First-principles data

r²SCAN gives Mg3GaN3 in C2/m, #12 an enthalpy of formation of -0.83 eV/atom.
r2SCAN+rVV10 gives MgB4O7 in Ama2, #40 an enthalpy of formation of -2.71 eV/atom.
r²SCAN predicts that Sr4ScO5 in I4/m, #87 has an enthalpy of formation of -3.01 eV/atom.
r²SCAN predicts that WNi in P4/mmm, #123 has an enthalpy of formation of 0.12 eV/atom.
r2SCAN+U gives BaV2O5(OH) in Pm, #6 an enthalpy of formation of -2.37 eV/atom.
r2SCAN+rVV10 gives HgCdO2 in R-3m, #166 an enthalpy of formation of -0.89 eV/atom.
r2SCAN+rVV10 gives LaRhS3 in Pnma, #62 an enthalpy of formation of -1.59 eV/atom.
r²SCAN predicts that V9Cr3Cu3Ga4SiC4 in R3, #146 has an enthalpy of formation of -0.34 eV/atom.
r²SCAN predicts that Hf2Ta4Co6Si in R-3m has an enthalpy of formation of -0.32 eV/atom.
r2SCAN+rVV10 predicts that MgCoCuZn2As3 in P2_1/m, #11 has an enthalpy of formation of -0.21 eV/atom.
r²SCAN gives Be2SnF8 in Pbam, #55 an enthalpy of formation of -3.10 eV/atom.
r²SCAN gives Ba3Mn4Cd2As4 in I4/mmm, #139 an enthalpy of formation of -0.81 eV/atom.
r2SCAN+U predicts that Al2Mo4O9 in P-3 has an enthalpy of formation of -2.39 eV/atom.
r2SCAN+rVV10 gives BiPd2ZrS6 in Pm, #6 an enthalpy of formation of -0.79 eV/atom.
r2SCAN+U+rVV10 gives BiTiSiO5 in P2_1/c, #14 an enthalpy of formation of -2.62 eV/atom.
r2SCAN+rVV10 predicts that Mn2Zn3Sb4 in P2_1, #4 has an enthalpy of formation of -0.06 eV/atom.